Relaxed structures from a DFT study of these cases:
- the C-O pair (interstitial C and interstitial O) in W (Im-3m); 108-site supercell
- interstitial C in W (Im-3m); 108-site supercell
- interstitial O in W (Im-3m); 108-site supercell

They can include metastable forms, forms that only their symmetry keeps from distorting, and reference structures, such as a clean host or a free molecule. Many lattices were held, and may come from another functional. Learned potentials proposed many of the starting structures, and made any amorphous part.

A supercell with C in place of W (1 C and 107 W atoms), relaxed in r2SCAN:
108
Lattice="-9.5195 0 -9.5195 9.5195 -9.5195 0 -9.5195 -9.5195 0" pbc="T T T"
W -9.497 -19.016 -9.497
W -9.497 -15.889 -9.497
W -6.369 -15.889 -9.497
W -12.693 -12.693 -9.518
W -15.889 -9.497 -9.497
W -12.693 -3.173 -9.518
C -7.933 -17.452 -7.933
W -11.095 -14.29 -7.933
W -7.933 -14.278 -7.933
W -4.771 -14.29 -7.933
W -14.29 -11.095 -7.933
W -11.107 -11.107 -7.933
W -7.933 -11.113 -7.933
W -4.759 -11.107 -7.933
W -1.576 -11.095 -7.933
W -14.278 -7.933 -7.933
W -11.113 -7.933 -7.933
W -7.933 -7.933 -7.933
W -4.753 -7.933 -7.933
W -1.588 -7.933 -7.933
W -11.107 -4.759 -7.933
W -7.933 -4.753 -7.933
W -4.759 -4.759 -7.933
W -7.933 -1.588 -7.933
W -6.369 -19.016 -6.369
W -9.497 -15.889 -6.369
W -6.369 -15.889 -6.369
W 0.023 -9.497 -6.369
W -9.521 -12.691 -6.345
W -6.345 -12.691 -6.345
W -3.173 -12.693 -6.348
W -12.691 -9.521 -6.345
W -9.52 -9.52 -6.346
W -6.346 -9.52 -6.346
W -3.174 -9.521 -6.345
W -12.691 -6.345 -6.345
W -9.52 -6.346 -6.346
W -6.346 -6.346 -6.346
W -3.174 -6.345 -6.345
W -9.521 -3.174 -6.345
W -6.345 -3.174 -6.345
W -3.173 -3.173 -6.348
W -4.771 -17.452 -4.771
W -7.933 -14.29 -4.771
W -4.771 -14.29 -4.771
W -1.592 -14.274 -4.755
W -11.111 -11.111 -4.755
W -7.933 -11.107 -4.759
W -4.755 -11.111 -4.755
W -1.575 -11.095 -4.771
W 1.587 -11.095 -4.771
W -11.107 -7.933 -4.759
W -7.933 -7.933 -4.753
W -4.759 -7.933 -4.759
W -1.576 -7.933 -4.771
W 1.587 -7.933 -4.759
W -7.933 -4.759 -4.759
W -4.755 -4.755 -4.755
W -1.575 -4.771 -4.771
W -4.771 -1.575 -4.771
W -3.173 -15.867 -3.173
W -6.348 -12.693 -3.173
W -3.173 -12.693 -3.173
W 0.001 -12.693 -3.173
W -9.521 -9.521 -3.174
W -6.345 -9.521 -3.174
W -3.173 -9.518 -3.173
W -0.001 -9.521 -3.172
W 3.174 -9.521 -3.172
W -9.521 -6.345 -3.174
W -6.345 -6.345 -3.174
W -3.173 -6.348 -3.173
W -0.001 -6.345 -3.172
W 3.174 -6.345 -3.172
W -6.348 -3.173 -3.173
W -3.173 -3.173 -3.173
W 0.001 -3.173 -3.173
W -3.173 0.001 -3.173
W -1.576 -17.452 -1.576
W -4.755 -14.274 -1.592
W -1.575 -14.29 -1.575
W 1.587 -14.29 -1.576
W -7.933 -11.095 -1.576
W -4.771 -11.095 -1.575
W -1.592 -11.111 -1.592
W 1.587 -11.107 -1.587
W 4.765 -11.111 -1.592
W -7.933 -7.933 -1.588
W -4.771 -7.933 -1.576
W -1.587 -7.933 -1.587
W 1.587 -7.933 -1.594
W 4.76 -7.933 -1.587
W -4.771 -4.771 -1.575
W -1.592 -4.755 -1.592
W 1.587 -4.759 -1.587
W -1.575 -1.575 -1.575
W -0.001 -12.691 -0.001
W 3.174 -12.691 -0.001
W -3.172 -9.521 -0.001
W 0 -9.52 0
W 3.173 -9.52 0
W 6.345 -9.521 -0.001
W -3.172 -6.345 -0.001
W 0 -6.346 0
W 3.173 -6.346 0
W 6.345 -6.345 -0.001
W -0.001 -3.174 -0.001
W 3.174 -3.174 -0.001

A supercell with interstitial C (1 C and 108 W atoms), relaxed in r2SCAN:
109
Lattice="-9.5195 0 -9.5195 9.5195 -9.5195 0 -9.5195 -9.5195 0" pbc="T T T"
W -7.911 -17.497 -7.91
W -7.96 -14.279 -7.937
W -4.78 -14.279 -7.943
W -14.268 -11.114 -7.935
W -11.118 -11.077 -7.905
W -7.911 -11.062 -7.91
W -4.761 -11.104 -7.935
W -1.588 -11.115 -7.936
W -1.599 -7.962 -7.905
W -14.281 -7.935 -7.935
W -11.108 -7.924 -7.936
W -7.924 -7.919 -7.934
W -4.748 -7.925 -7.935
W -11.111 -4.76 -7.941
W -7.922 -4.76 -7.933
W -4.735 -4.76 -7.922
W -7.924 -1.601 -7.934
W -11.109 -14.279 -7.696
W -6.358 -15.863 -6.354
W -6.358 -12.695 -6.354
W -3.182 -12.693 -6.36
W -12.702 -6.346 -6.36
W -9.518 -6.343 -6.356
W -9.518 -3.176 -6.356
W -9.507 -12.664 -6.317
W -12.701 -9.509 -6.343
W -9.52 -9.504 -6.342
W -6.341 -9.513 -6.343
W -3.182 -9.53 -6.343
W 0 -9.535 -6.342
W -3.195 -6.369 -6.302
W 0.012 -6.375 -6.317
W -6.345 -6.344 -6.345
W -6.345 -3.175 -6.345
W -3.195 -3.151 -6.302
W -6.341 -0.007 -6.343
W -4.765 -17.456 -4.767
W -7.931 -14.279 -4.753
W -4.768 -14.279 -4.779
W -1.586 -14.279 -4.806
W -4.765 -11.103 -4.767
W -1.587 -11.102 -4.775
W 1.595 -11.103 -4.77
W -11.106 -7.937 -4.775
W -7.924 -7.936 -4.77
W -4.765 -7.936 -4.753
W -7.931 -4.76 -4.767
W -4.765 -1.583 -4.753
W -11.106 -11.102 -4.744
W -7.924 -11.103 -4.749
W -1.587 -7.937 -4.744
W 1.595 -7.936 -4.749
W -4.768 -4.76 -4.741
W -1.586 -4.76 -4.714
W -6.345 -15.864 -3.175
W -3.195 -15.888 -3.217
W -6.345 -12.695 -3.175
W -3.195 -12.67 -3.217
W 0.012 -12.664 -3.203
W 3.162 -12.695 -3.165
W -9.52 -9.535 -3.177
W -6.341 -9.526 -3.176
W -3.182 -9.509 -3.177
W 0 -9.504 -3.177
W 3.178 -9.513 -3.176
W -9.507 -6.375 -3.203
W -6.358 -6.344 -3.165
W -3.182 -6.346 -3.159
W 0.002 -6.343 -3.164
W -3.182 -3.174 -3.159
W 0.002 -3.176 -3.164
W -3.182 -0.01 -3.177
W -1.59 -14.279 -1.823
W -1.599 -17.482 -1.615
W -4.735 -14.279 -1.598
W 1.559 -14.279 -1.582
W -7.924 -11.12 -1.586
W -4.748 -11.114 -1.584
W -1.599 -11.077 -1.615
W 1.608 -11.062 -1.609
W 4.758 -11.104 -1.585
W -7.911 -7.977 -1.609
W -4.761 -7.935 -1.585
W -1.588 -7.924 -1.583
W 1.596 -7.919 -1.586
W 4.771 -7.925 -1.584
W -4.78 -4.76 -1.576
W -1.592 -4.76 -1.578
W 1.597 -4.76 -1.586
W -1.588 -1.596 -1.583
W 0.003 -16.103 0
W -3.146 -15.861 0
W 3.149 -15.877 0
C -0.793 -14.279 0
W -6.326 -12.703 0
W -3.146 -12.697 0
W 3.149 -12.681 0
W 6.336 -12.693 0
W 0.003 -12.456 0
W -6.338 -9.538 0
W -3.175 -9.512 0
W -0.001 -9.474 0
W 3.181 -9.5 0
W 6.344 -9.527 0
W -3.184 -6.346 0
W 0.005 -6.338 0
W 3.194 -6.336 0
W 0.005 -3.182 0
W -0.001 -0.046 0

A supercell with interstitial C and interstitial O (1 C, 1 O and 108 W atoms), relaxed in r2SCAN:
110
Lattice="-9.5195 0 -9.5195 9.5195 -9.5195 0 -9.5195 -9.5195 0" pbc="T T T"
W -12.687 -12.673 -9.509
W -6.352 -12.673 -9.509
W -9.519 -9.439 -9.515
W -15.856 -6.376 -9.513
W -3.183 -6.376 -9.513
W -12.703 -6.344 -9.518
W -6.336 -6.344 -9.518
C -9.519 -14.317 -9.25
W -9.519 -12.342 -9.314
W -7.907 -17.495 -7.914
W -11.106 -14.288 -7.904
W -7.933 -14.288 -7.904
W -4.772 -14.279 -7.934
W -14.282 -11.106 -7.933
W -4.757 -11.106 -7.933
W -1.596 -11.118 -7.943
W -11.156 -11.037 -7.861
W -7.883 -11.037 -7.861
W -1.613 -7.975 -7.914
W -14.276 -7.932 -7.928
W -11.112 -7.914 -7.929
W -7.927 -7.914 -7.929
W -4.763 -7.932 -7.928
W -11.116 -4.762 -7.939
W -7.923 -4.762 -7.939
W -4.747 -4.759 -7.934
W -7.924 -1.598 -7.943
W -3.182 -12.697 -6.355
W 0 -9.529 -6.358
W -9.519 -6.341 -6.355
W -9.519 -3.177 -6.426
W -6.338 -3.177 -6.355
W -6.337 -15.872 -6.335
W -3.18 -15.862 -6.342
W -9.519 -12.659 -6.292
W -6.334 -12.688 -6.327
W -15.851 -9.52 -6.345
W -12.712 -9.499 -6.327
W -9.519 -9.487 -6.322
W -6.327 -9.499 -6.327
W -3.188 -9.52 -6.345
W -3.183 -6.352 -6.335
W 0 -6.376 -6.32
W -6.339 -6.342 -6.342
W -3.185 -3.168 -6.327
W -4.762 -17.451 -4.759
W -7.928 -14.28 -4.759
W -4.758 -14.28 -4.758
W -1.593 -14.283 -4.773
W -4.758 -11.107 -4.759
W -1.607 -11.079 -4.809
W 1.607 -11.079 -4.809
W -11.114 -7.936 -4.763
W -7.925 -7.936 -4.763
W -4.758 -7.931 -4.759
W -1.592 -7.929 -4.759
W 1.592 -7.929 -4.759
W -7.927 -4.764 -4.773
W -4.762 -4.76 -4.758
W -1.591 -4.761 -4.759
W -4.761 -1.588 -4.759
W -11.116 -11.105 -4.746
W -7.923 -11.105 -4.746
W 0 -12.612 -3.477
W -6.34 -15.864 -3.171
W -3.178 -15.869 -3.169
W -6.337 -12.698 -3.17
W -3.168 -12.692 -3.171
W 3.168 -12.692 -3.171
W -9.519 -9.545 -3.179
W -6.331 -9.529 -3.177
W -3.178 -9.512 -3.174
W 0 -9.502 -3.181
W 3.178 -9.512 -3.174
W -9.519 -6.401 -3.202
W -6.341 -6.349 -3.169
W -3.179 -6.344 -3.171
W 0 -6.341 -3.176
W -3.183 -3.179 -3.17
W 0 -3.183 -3.175
W -3.188 -0.01 -3.177
W -1.621 -17.52 -1.62
W -4.755 -14.282 -1.583
W -1.629 -14.348 -1.566
W 1.629 -14.348 -1.566
O 0 -13.131 -1.634
W -7.925 -11.129 -1.59
W -4.762 -11.114 -1.589
W 4.762 -11.114 -1.589
W -1.631 -11.017 -1.596
W 1.631 -11.017 -1.596
W -7.899 -8.001 -1.62
W -4.753 -7.936 -1.59
W -1.585 -7.908 -1.59
W 1.585 -7.908 -1.59
W 4.753 -7.936 -1.59
W -4.764 -4.762 -1.583
W -1.594 -4.762 -1.591
W 1.594 -4.762 -1.591
W -1.595 -1.61 -1.59
W 0 -16.212 -0.027
W -6.334 -12.702 -0.002
W -6.331 -9.54 -0.001
W -3.178 -9.503 -0.003
W 3.178 -9.503 -0.003
W 6.331 -9.54 -0.001
W 0 -6.331 -0.001
W -3.186 -3.183 -0.002
W 0 -3.194 -0.02
W 0 -0.08 -0.005

A supercell with interstitial C and interstitial O (1 C, 1 O and 108 W atoms), relaxed in r2SCAN:
110
Lattice="-9.5195 0 -9.5195 9.5195 -9.5195 0 -9.5195 -9.5195 0" pbc="T T T"
C -9.519 -14.279 -9.515
W -9.519 -9.432 -9.518
W -9.519 -6.328 -9.518
W -9.519 -3.192 -9.518
W -9.519 -0.087 -9.518
W -11.23 -14.279 -8.044
W -7.809 -14.279 -8.044
W -7.9 -17.512 -7.91
W -4.753 -14.279 -7.938
W -14.284 -11.107 -7.929
W -4.755 -11.107 -7.929
W -1.591 -11.131 -7.929
W -11.139 -11.047 -7.91
W -7.9 -11.047 -7.91
W -1.62 -7.992 -7.91
W -14.274 -7.932 -7.929
W -11.111 -7.908 -7.929
W -7.928 -7.908 -7.929
W -4.765 -7.932 -7.929
W -11.11 -4.76 -7.926
W -7.929 -4.76 -7.926
W -4.767 -4.76 -7.938
W -7.928 -1.611 -7.929
O -9.519 -14.279 -7.007
W -6.343 -15.869 -6.344
W -3.177 -15.858 -6.344
W -6.343 -12.69 -6.344
W -3.177 -12.7 -6.344
W -9.519 -12.462 -6.288
W 0 -9.588 -6.335
W -12.704 -9.501 -6.338
W -9.519 -9.451 -6.335
W -6.335 -9.501 -6.338
W -3.185 -9.538 -6.338
W 0 -6.577 -6.288
W -9.519 -6.33 -6.337
W -6.343 -6.339 -6.344
W -3.177 -6.349 -6.344
W -9.519 -3.189 -6.337
W -6.343 -3.181 -6.344
W -3.177 -3.17 -6.344
W -6.335 -0.019 -6.338
W -4.76 -17.449 -4.758
W -4.753 -14.279 -4.763
W -4.76 -11.11 -4.758
W -1.594 -11.117 -4.758
W 1.594 -11.117 -4.758
W -11.113 -7.922 -4.758
W -7.926 -7.922 -4.758
W -4.76 -7.929 -4.758
W -4.766 -4.76 -4.763
W -4.76 -1.59 -4.758
W -7.907 -14.279 -4.718
W -1.587 -14.279 -4.745
W -11.122 -11.071 -4.738
W -7.917 -11.071 -4.738
W -1.603 -7.968 -4.738
W 1.603 -7.968 -4.738
W -7.932 -4.76 -4.745
W -1.613 -4.76 -4.718
W -6.344 -15.86 -3.177
W -3.178 -15.863 -3.175
W -6.344 -12.698 -3.177
W -3.178 -12.695 -3.175
W 0 -12.673 -3.173
W -9.519 -9.527 -3.175
W -6.331 -9.524 -3.176
W -3.189 -9.515 -3.176
W 0 -9.512 -3.175
W 3.189 -9.515 -3.176
W 6.331 -9.524 -3.176
W -9.519 -6.366 -3.173
W -6.342 -6.344 -3.175
W -3.176 -6.34 -3.177
W 0 -6.341 -3.174
W -6.342 -3.176 -3.175
W -3.176 -3.179 -3.177
W 0 -3.178 -3.174
W -1.62 -17.505 -1.619
W -4.755 -14.279 -1.591
W -1.566 -14.279 -1.573
W 1.566 -14.279 -1.573
W -7.928 -11.123 -1.587
W -4.768 -11.102 -1.594
W -1.62 -11.054 -1.619
W 1.62 -11.054 -1.619
W 4.768 -11.102 -1.594
W -7.9 -7.985 -1.619
W -4.752 -7.937 -1.594
W -1.591 -7.916 -1.587
W 1.591 -7.916 -1.587
W 4.752 -7.937 -1.594
W -4.765 -4.76 -1.591
W -1.587 -4.76 -1.584
W 1.587 -4.76 -1.584
W -1.591 -1.603 -1.587
W 0 -16.218 -0.029
W -3.196 -12.659 -0.021
W 3.196 -12.659 -0.021
W 0 -12.341 -0.029
W -6.335 -9.544 0
W -3.185 -9.495 0
W 3.185 -9.495 0
W 6.335 -9.544 0
W -6.324 -6.38 -0.021
W 6.324 -6.38 -0.021
W -3.179 -6.339 -0.003
W 3.179 -6.339 -0.003
W -3.179 -3.18 -0.003
W 3.179 -3.18 -0.003

A supercell with interstitial C and interstitial O (1 C, 1 O and 108 W atoms), relaxed in r2SCAN:
110
Lattice="-9.5195 0 -9.5195 9.5195 -9.5195 0 -9.5195 -9.5195 0" pbc="T T T"
C -9.533 -14.251 -9.492
W -6.345 -12.67 -9.516
W -9.517 -3.191 -9.517
W -6.341 -3.182 -9.515
W -11.084 -14.608 -8
W -7.975 -14.277 -7.964
W -11.107 -10.815 -7.975
W -7.906 -17.514 -7.905
W -4.783 -14.274 -7.931
W -14.276 -11.101 -7.93
W -4.764 -11.112 -7.926
W -1.591 -11.145 -7.926
W -7.907 -11.046 -7.907
W -1.612 -8.065 -7.91
W -14.283 -7.918 -7.927
W -7.923 -7.899 -7.926
W -4.768 -7.948 -7.927
W -11.109 -7.844 -7.934
W -7.922 -4.756 -7.921
W -4.75 -4.773 -7.936
W -11.114 -4.748 -7.921
W -7.923 -1.611 -7.926
O -11.124 -12.719 -7.532
W -6.349 -15.866 -6.347
W -3.18 -15.851 -6.34
W -9.474 -12.678 -6.288
W -6.346 -12.694 -6.345
W -3.179 -12.698 -6.34
W 0.006 -9.552 -6.336
W -12.704 -9.495 -6.338
W -9.508 -9.479 -6.335
W -6.339 -9.51 -6.336
W -3.185 -9.541 -6.336
W -3.181 -6.375 -6.341
W 0.012 -6.396 -6.336
W -9.516 -6.329 -6.333
W -6.343 -6.341 -6.339
W -9.516 -3.181 -6.334
W -6.344 -3.18 -6.342
W -3.217 -3.183 -6.299
W -6.334 -0.012 -6.342
W -4.762 -17.445 -4.758
W -7.928 -14.281 -4.764
W -4.762 -14.279 -4.755
W -7.923 -11.107 -4.75
W -4.764 -11.112 -4.753
W -1.59 -11.111 -4.76
W 1.595 -11.108 -4.757
W -11.11 -7.917 -4.758
W -7.928 -7.927 -4.753
W -4.766 -7.934 -4.755
W -1.593 -7.948 -4.754
W 1.597 -7.934 -4.756
W -4.765 -1.588 -4.753
W -1.586 -14.275 -4.739
W -11.11 -11.087 -4.734
W -7.935 -4.759 -4.737
W -4.772 -4.766 -4.746
W -1.588 -4.789 -4.733
W -6.337 -15.859 -3.177
W -3.171 -15.865 -3.172
W -6.336 -12.697 -3.173
W -3.165 -12.694 -3.179
W -0.002 -12.67 -3.178
W 3.167 -12.694 -3.168
W -9.516 -9.542 -3.179
W -6.338 -9.528 -3.18
W -3.187 -9.507 -3.186
W 0.005 -9.491 -3.188
W 3.191 -9.499 -3.191
W -9.519 -6.368 -3.167
W -6.355 -6.348 -3.165
W -3.184 -6.342 -3.173
W 0.006 -6.339 -3.177
W -3.181 -3.179 -3.169
W 0.004 -3.181 -3.172
W -3.181 -0.011 -3.182
W -1.614 -17.52 -1.618
W -4.741 -14.273 -1.58
W -7.922 -11.128 -1.591
W -4.756 -11.114 -1.583
W 4.755 -11.109 -1.592
W -1.62 -11.037 -1.624
W 1.619 -11.047 -1.62
W -7.903 -7.991 -1.617
W -4.77 -7.924 -1.594
W -1.593 -7.893 -1.6
W 1.601 -7.904 -1.601
W 4.752 -7.938 -1.599
W -4.783 -4.758 -1.581
W -1.595 -4.755 -1.59
W 1.598 -4.756 -1.591
W -1.592 -1.611 -1.591
W -1.557 -14.272 -1.547
W 1.552 -14.284 -1.55
W 0.05 -12.295 -0.079
W 0.007 -16.22 -0.016
W -3.203 -12.668 -0.045
W 6.331 -12.7 0.001
W 6.333 -9.555 -0.005
W -6.336 -9.542 -0.002
W -3.193 -9.454 -0.022
W 3.184 -9.495 -0.005
W 0.015 -9.379 -0.022
W -6.355 -6.366 0.001
W 6.329 -6.418 -0.024
W -3.189 -6.325 -0.003
W 0.004 -6.309 -0.002
W 3.182 -6.337 -0.002
W 0.004 -0.094 -0.002

A supercell with interstitial C and interstitial O (1 C, 1 O and 108 W atoms), relaxed in r2SCAN:
110
Lattice="-9.5195 0 -9.5195 9.5195 -9.5195 0 -9.5195 -9.5195 0" pbc="T T T"
W -9.526 -16.225 -9.513
W -15.856 -9.544 -9.518
W -9.519 -6.326 -9.516
W -6.336 -6.338 -9.517
W -9.522 -3.193 -9.513
W -6.333 -3.18 -9.514
W -7.986 -14.17 -8.172
W -11.08 -14.272 -7.969
W -7.902 -17.557 -7.924
W -4.778 -14.273 -7.942
W -14.274 -11.112 -7.93
W -4.759 -11.105 -7.931
W -1.595 -11.131 -7.927
W -11.131 -11.05 -7.908
W -7.907 -11.04 -7.91
W -1.638 -8.004 -7.914
W -14.251 -7.95 -7.939
W -11.107 -7.914 -7.929
W -7.929 -7.908 -7.93
W -4.765 -7.933 -7.932
W -11.113 -4.761 -7.925
W -7.926 -4.762 -7.921
W -4.744 -4.761 -7.935
W -7.928 -1.616 -7.924
O -7.941 -15.02 -6.41
W -6.196 -15.927 -6.342
W -3.171 -12.7 -6.342
W -9.542 -12.615 -6.346
W -6.323 -12.639 -6.342
W -0.005 -9.556 -6.336
W -12.69 -9.517 -6.337
W -9.515 -9.489 -6.337
W -6.344 -9.501 -6.338
W -3.195 -9.537 -6.338
W -0.156 -6.439 -6.341
W -12.67 -6.344 -6.342
W -9.516 -6.337 -6.337
W -6.345 -6.339 -6.343
W -3.2 -6.348 -6.348
W -9.522 -3.185 -6.337
W -6.339 -3.183 -6.343
W -3.174 -3.178 -6.35
W -6.331 -0.024 -6.336
W -4.754 -14.277 -4.754
W -11.107 -11.107 -4.756
W -7.93 -11.099 -4.752
W -4.763 -11.108 -4.759
W -1.597 -11.112 -4.761
W 1.59 -11.115 -4.766
W -11.105 -7.935 -4.758
W -7.93 -7.929 -4.76
W -4.764 -7.931 -4.758
W -4.759 -4.761 -4.761
W -1.587 -4.758 -4.771
W -4.753 -1.596 -4.761
W -4.731 -17.471 -4.747
W -1.584 -14.281 -4.745
W -1.619 -7.953 -4.745
W 1.591 -7.979 -4.738
W -7.935 -4.762 -4.75
W -7.934 -14.232 -4.604
W -6.336 -15.866 -3.171
W -3.166 -15.867 -3.17
W -3.171 -12.692 -3.171
W -0.003 -12.667 -3.178
W -9.52 -9.539 -3.178
W -6.338 -9.526 -3.177
W -3.19 -9.513 -3.177
W -0.002 -9.499 -3.183
W 3.186 -9.513 -3.182
W -9.521 -6.371 -3.178
W -6.348 -6.347 -3.177
W -3.182 -6.34 -3.176
W -0.008 -6.343 -3.175
W -6.344 -3.172 -3.178
W -3.177 -3.178 -3.177
W -3.176 -0.016 -3.176
W -6.331 -12.68 -3.146
W -0.012 -3.163 -3.15
W -1.612 -17.506 -1.611
W -4.741 -14.28 -1.58
W -1.558 -14.276 -1.561
W 1.559 -14.283 -1.605
W -7.927 -11.12 -1.578
W -4.757 -11.102 -1.584
W 4.769 -11.103 -1.598
W -1.622 -11.046 -1.623
W 1.615 -11.046 -1.628
W -7.908 -7.981 -1.617
W -4.759 -7.931 -1.589
W -1.593 -7.914 -1.588
W 1.592 -7.912 -1.584
W 4.762 -7.933 -1.587
W -4.773 -4.761 -1.59
W -1.595 -4.761 -1.588
W 1.595 -4.757 -1.558
W -1.593 -1.603 -1.584
C -0.018 -14.272 -0.058
W -3.17 -12.668 -0.002
W 3.187 -12.647 -0.033
W -0.015 -12.324 -0.029
W -3.179 -9.5 -0.005
W 3.182 -9.494 -0.005
W 6.332 -9.547 -0.004
W -0.001 -9.429 -0.003
W -6.341 -6.37 -0.007
W 6.346 -6.367 -0.002
W -3.179 -6.336 -0.001
W -3.18 -3.18 -0.001
W -0.004 -0.092 0

A supercell with interstitial C and interstitial O (1 C, 1 O and 108 W atoms), relaxed in r2SCAN:
110
Lattice="-9.5195 0 -9.5195 9.5195 -9.5195 0 -9.5195 -9.5195 0" pbc="T T T"
W -9.519 -16.184 -9.513
C -9.519 -14.221 -9.51
W -12.731 -12.677 -9.506
W -6.308 -12.677 -9.506
W -15.874 -9.535 -9.512
W -12.758 -9.474 -9.49
W -6.281 -9.474 -9.49
W -3.164 -9.535 -9.512
W -15.873 -6.365 -9.513
W -3.166 -6.365 -9.513
W -12.706 -6.336 -9.517
W -6.333 -6.336 -9.517
W -12.688 -3.184 -9.517
W -6.351 -3.184 -9.517
W -9.519 -0.077 -9.515
W -9.519 -9.386 -9.448
W -11.069 -14.273 -7.968
W -7.97 -14.273 -7.968
W -7.914 -17.497 -7.902
W -4.774 -14.281 -7.932
W -14.297 -11.107 -7.922
W -11.134 -11.056 -7.91
W -7.905 -11.056 -7.91
W -4.742 -11.107 -7.922
W -1.586 -11.127 -7.925
W -1.605 -7.978 -7.902
W -14.294 -7.919 -7.914
W -11.116 -7.911 -7.923
W -7.923 -7.911 -7.923
W -4.745 -7.919 -7.914
W -11.114 -4.765 -7.928
W -7.925 -4.765 -7.928
W -4.746 -4.762 -7.932
W -7.933 -1.608 -7.925
W -9.519 -12.664 -6.359
W -9.519 -3.19 -6.356
W -6.352 -15.864 -6.347
W -3.188 -15.864 -6.345
W -12.69 -12.693 -6.35
W -6.349 -12.693 -6.35
W -3.18 -12.702 -6.347
W -12.704 -9.509 -6.333
W -9.519 -9.505 -6.329
W -6.335 -9.509 -6.333
W -3.178 -9.526 -6.335
W 0 -9.546 -6.334
W 0 -6.366 -6.345
W -9.519 -6.348 -6.345
W -6.332 -6.345 -6.345
W -3.167 -6.344 -6.347
W -6.339 -3.182 -6.347
W -6.341 -0.007 -6.335
W -4.756 -17.444 -4.761
W -7.938 -14.283 -4.781
W -4.768 -14.284 -4.764
W -1.602 -14.304 -4.769
W -11.105 -11.11 -4.761
W -7.934 -11.11 -4.761
W -4.775 -11.112 -4.764
W -1.612 -11.11 -4.779
W 1.612 -11.11 -4.779
W -11.11 -7.933 -4.764
W -7.929 -7.933 -4.764
W -4.763 -7.924 -4.761
W -1.582 -7.935 -4.752
W 1.582 -7.935 -4.752
W -7.918 -4.785 -4.769
W -4.751 -4.765 -4.764
W -1.581 -4.763 -4.781
W -4.744 -1.593 -4.764
W 0 -12.803 -3.305
W -6.345 -15.862 -3.177
W -3.173 -15.87 -3.172
W -6.354 -12.703 -3.181
W -3.19 -12.705 -3.181
W -12.687 -9.528 -3.182
W -9.519 -9.542 -3.184
W -6.352 -9.528 -3.182
W -3.22 -9.492 -3.188
W 0 -9.487 -3.177
W 3.22 -9.492 -3.188
W -9.519 -6.384 -3.177
W -6.346 -6.35 -3.172
W -3.175 -6.342 -3.177
W 0 -6.345 -3.177
W -6.33 -3.186 -3.181
W -3.165 -3.184 -3.181
W 0 -3.186 -3.187
O 0 -11.314 -1.966
W -1.605 -17.497 -1.611
W -4.754 -14.283 -1.587
W -1.564 -14.295 -1.553
W 1.564 -14.295 -1.553
W -7.944 -11.128 -1.592
W -4.838 -11.108 -1.588
W 4.838 -11.108 -1.588
W -1.895 -11.02 -1.561
W 1.895 -11.02 -1.561
W -7.915 -7.978 -1.611
W -4.777 -7.922 -1.587
W -1.596 -7.919 -1.58
W 1.596 -7.919 -1.58
W 4.777 -7.922 -1.587
W -4.765 -4.763 -1.587
W -1.589 -4.765 -1.595
W 1.589 -4.765 -1.595
W -1.575 -1.608 -1.592
W 0 -12.285 -0.078
W 0 -6.321 -0.004
W 0 -3.196 -0.001

A supercell with interstitial C and interstitial O (1 C, 1 O and 108 W atoms), relaxed in r2SCAN:
110
Lattice="-9.5195 0 -9.5195 9.5195 -9.5195 0 -9.5195 -9.5195 0" pbc="T T T"
C -9.519 -14.219 -9.516
W -12.736 -12.689 -9.515
W -6.303 -12.689 -9.515
W -15.869 -9.536 -9.514
W -12.72 -9.491 -9.508
W -6.319 -9.491 -9.508
W -3.17 -9.536 -9.514
W -15.867 -6.364 -9.517
W -3.172 -6.364 -9.517
W -12.703 -6.335 -9.517
W -9.519 -6.315 -9.511
W -6.336 -6.335 -9.517
W -12.686 -3.184 -9.516
W -9.519 -3.192 -9.514
W -6.353 -3.184 -9.516
W -9.519 -0.076 -9.515
W -9.519 -9.344 -9.368
W -11.069 -14.268 -7.973
W -7.97 -14.268 -7.973
W -7.912 -17.494 -7.903
W -4.771 -14.284 -7.932
W -14.295 -11.106 -7.927
W -11.154 -11.057 -7.897
W -7.885 -11.057 -7.897
W -4.744 -11.106 -7.927
W -1.586 -11.123 -7.924
W -1.607 -7.975 -7.903
W -14.285 -7.927 -7.924
W -11.129 -7.891 -7.901
W -7.91 -7.891 -7.901
W -4.753 -7.927 -7.924
W -11.113 -4.758 -7.921
W -7.926 -4.758 -7.921
W -4.748 -4.765 -7.932
W -7.933 -1.603 -7.924
W -6.353 -15.864 -6.35
W -12.689 -12.694 -6.352
W -9.519 -12.663 -6.357
W -6.35 -12.694 -6.352
W 0 -6.363 -6.353
W -3.166 -6.344 -6.35
W -3.189 -15.856 -6.336
W -3.18 -12.7 -6.345
W -12.704 -9.507 -6.332
W -9.519 -9.492 -6.315
W -6.335 -9.507 -6.332
W -3.179 -9.528 -6.337
W 0 -9.544 -6.338
W -9.519 -6.331 -6.326
W -6.331 -6.336 -6.336
W -9.519 -3.178 -6.345
W -6.34 -3.18 -6.345
W -6.34 -0.009 -6.337
W -4.758 -17.445 -4.764
W -7.941 -14.281 -4.782
W -4.775 -14.29 -4.771
W -11.105 -11.107 -4.761
W -7.934 -11.107 -4.761
W -4.776 -11.112 -4.769
W -1.597 -11.115 -4.759
W 1.597 -11.115 -4.759
W -11.111 -7.928 -4.757
W -7.928 -7.928 -4.757
W -4.761 -7.926 -4.764
W -1.583 -7.934 -4.756
W 1.583 -7.934 -4.756
W -4.744 -4.771 -4.771
W -1.578 -4.762 -4.782
W -4.743 -1.592 -4.769
W -1.588 -14.284 -4.746
W -7.932 -4.765 -4.746
W -6.348 -15.863 -3.18
W -3.175 -15.869 -3.17
W -9.519 -12.703 -3.187
W -6.359 -12.704 -3.183
W -3.224 -12.72 -3.197
W 0 -12.735 -3.229
W -12.688 -9.527 -3.182
W -9.519 -9.538 -3.178
W -6.351 -9.527 -3.182
W -3.215 -9.503 -3.195
W 0 -9.502 -3.217
W 3.215 -9.503 -3.195
W -9.519 -6.373 -3.163
W -6.344 -6.349 -3.17
W -3.171 -6.343 -3.18
W 0 -6.343 -3.178
W -6.296 -3.201 -3.197
W -3.161 -3.185 -3.183
W -1.607 -17.5 -1.608
W -4.763 -14.29 -1.587
W -1.557 -14.284 -1.561
W 1.557 -14.284 -1.561
W -7.944 -11.124 -1.588
W -4.836 -11.113 -1.594
W -1.887 -11.127 -1.649
W 1.887 -11.127 -1.649
W 4.836 -11.113 -1.594
W -7.912 -7.98 -1.608
W -4.774 -7.93 -1.587
W -1.611 -7.899 -1.585
W 1.611 -7.899 -1.585
W 4.774 -7.93 -1.587
W -4.757 -4.771 -1.587
W -1.587 -4.764 -1.593
W 1.587 -4.764 -1.593
W -1.576 -1.605 -1.588
O 0 -10.635 -1.375
W 0 -12.287 -0.055
W 0 -16.18 -0.002
